DFT results

* CuAgSc2 (space group Cmcm): PBEsol enthalpy of formation -0.27 eV atom⁻¹
* Ta2VCo2Ru (space group C2/m): WC enthalpy of formation -0.29 eV atom⁻¹
* ZnAuHf (space group P-6m2): PBEsol enthalpy of formation -0.43 eV atom⁻¹
* Mg3Zn2O5 (space group R-3m): LDA enthalpy of formation -2.60 eV atom⁻¹
* ordered Sc0.5Ga0.25Al0.25N (space group C2/m): MS0 enthalpy of formation -1.32 eV atom⁻¹
* TiNbRu4Al2 (space group P4/mmm): PET-OMAD-S (machine-learned potential) enthalpy of formation -0.72 eV atom⁻¹
* Ca2CuZn (space group R3m): HSE06+D3(BJ) enthalpy of formation -0.05 eV atom⁻¹
* CsNaSeF6 (space group P312): PBEsol enthalpy of formation -2.27 eV atom⁻¹
* ordered SnS0.5Se1.5 (space group C2): LDA (remark: doubtful: it relaxed to a cell whose proportions differ from the given one's by over 8%) enthalpy of formation -0.26 eV atom⁻¹
* Ba2GaNbO6 (space group Fm-3m): r2SCAN enthalpy of formation -2.99 eV atom⁻¹
* ScGe2SbSe2S3 (space group Cm): optPBE-vdW enthalpy of formation -0.74 eV atom⁻¹
* Ga2CS (space group P-4m2): r2SCAN enthalpy of formation -0.25 eV atom⁻¹
* BiRuSe (space group P21/c): SCAN (remark: doubtful: it includes the strain energy of another functional's geometry) enthalpy of formation -0.24 eV atom⁻¹
* TaSi3C4 (space group R3m): HSE06 (remark: doubtful: it includes the strain energy of another functional's geometry) enthalpy of formation -0.09 eV atom⁻¹
* ordered Mg0.125Cd0.875O (space group P3m1): HSE06 (remark: doubtful: it includes the strain energy of another functional's geometry) enthalpy of formation -1.23 eV atom⁻¹
* InPdNi2 (space group P4/mmm): r2SCAN enthalpy of formation -0.16 eV atom⁻¹